First-principles data

Compound, Space group, Functional, Result
InClF2, P42/mnm, r²SCAN, average In Bader charge 2.08 e; average Cl Bader charge -0.56 e; average F Bader charge -0.76 e
tetragonal MgHf₃Mn₂, P4/mmm, r²SCAN, average Hf Bader charge 0.68 e; average Mn Bader charge -1.45 e
tetragonal Ag₄AuZn₅, P4/mmm, r²SCAN, average Ag Bader charge -0.29 e; average Au Bader charge -0.69 e; average Zn Bader charge 0.37 e
Sc6SnAs3P2, C2/m, r²SCAN, average Sc Bader charge 1.65 e; average Sn Bader charge -1.31 e; average As Bader charge -1.67 e; average P Bader charge -1.78 e
tetragonal Mn₅Si, P4/mmm, r²SCAN, average Mn Bader charge 0.06 e; average Si Bader charge -0.29 e
cubic Zr₃Al₂O, P4₁32, r²SCAN, average Zr Bader charge 0.97 e; average Al Bader charge -0.72 e; average O Bader charge -1.48 e
monoclinic Ni₂PdSe₆, C2/m, r2SCAN+rVV10, average Ni Bader charge 0.49 e; average Pd Bader charge 0.26 e; average Se Bader charge -0.21 e
monoclinic CsNpO₄, P2₁/c, r²SCAN, average Cs Bader charge 0.91 e; average Np Bader charge 2.96 e; average O Bader charge -0.97 e
InMo3Te3, P63/m, r2SCAN+rVV10, average In Bader charge 0.59 e; average Mo Bader charge 0.46 e; average Te Bader charge -0.66 e
Sr3Al2Sb4, C2/m, r2SCAN+rVV10, average Sr Bader charge 1.41 e; average Al Bader charge 1.54 e; average Sb Bader charge -1.83 e
cubic Pd₄In₃Sn, Im-3m, r²SCAN, average Pd Bader charge -0.58 e; average In Bader charge 0.61 e; average Sn Bader charge 0.48 e
Ca2SnMoO6, P21/c, r²SCAN, average Ca Bader charge 1.60 e; average Sn Bader charge 2.54 e; average Mo Bader charge 2.29 e; average O Bader charge -1.34 e
orthorhombic NaEuGeO₄, Pnma, r²SCAN, average Na Bader charge 0.88 e; average Eu Bader charge 2.15 e; average Ge Bader charge 2.40 e; average O Bader charge -1.36 e
La3Bi2Te, Immm, r2SCAN+rVV10, average La Bader charge 1.54 e; average Bi Bader charge -1.61 e; average Te Bader charge -1.40 e
orthorhombic TaPdSe₅, Cmcm, r2SCAN+rVV10, average Pd Bader charge 0.25 e; average Ta Bader charge 1.85 e; average Se Bader charge -0.42 e
tetragonal Ni₄PdPt₃, P4mm, r²SCAN, average Ni Bader charge 0.32 e; average Pd Bader charge -0.09 e; average Pt Bader charge -0.39 e